CaF2-type CoSi2 ((001) plane strained biaxially by +1.6%, remaining dimensions unchanged) was studied in rev-vdW-DF2, where its density of states within about 0.2 eV of the Fermi energy equals 0.369 states/eV per atom, its average v_F equals 7.054 10⁵ m/s, its energy relative to the unstrained structure equals 7.607 meV per atom and its average in-plane stress (tensile positive) equals 5.703 GPa.
Within DFT-PBEsol, κ-Fe3AlC is found to have a density of states within about 0.2 eV of the Fermi energy of 1.013 states/eV per atom, a DOS spin polarization near E_F of -49.89 % and a highest spin magnetic moment among all atomic sites of 1.028 μB.